Formula  Case  Theory  Remark  Total spin population on the Cu atoms [electrons]  Total spin population on the Si atoms [electrons]  Total spin population on the Sn atoms [electrons]
c-elemental silicon  tin-copper pair (Sn_Si–Cuᵢ), charge 0, spin 1/2, about C2v symmetry  DD-PBE0 on HSE06 geometries  probably depends on the cell's size  0.10  0.89  0.01